We ran HSE06 on r2SCAN geometries on the recoil ejection of H from the surface of H-covered Si(110) (one H on each first-layer Si) after incorporating 4.8 HF units per nm² of surface (T = 0 K, cell area A = 1.25 nm², outward recoil ⊥ surface, H bound to 1 surface Si, height −0.05 Å relative to the topmost atom) (remark: the same calculation in r2SCAN missed its lab check on differences between elements' cohesive energies) and found that its frozen-geometry removal energy E_rem of neutral H is 3.81 eV.
When the recoil ejection of HfF2 from the surface of HfO2(-111) (monoclinic), bare then modified, O ⟶ 2 F at 0.8 nm⁻² (HfF2 kicked as a unit along the outward surface normal, shared ligands included, bound by 5 Hf-O and 3 F-Hf bonds, Hf 1.23 Å below the topmost atom, 1.31 nm² supercell, T = 0 K) is calculated with HSE06 on r2SCAN geometries (remark: not checked against measurements), the E_removal (neutral HfF2 to infinite separation, unrelaxed) is 21.72 eV.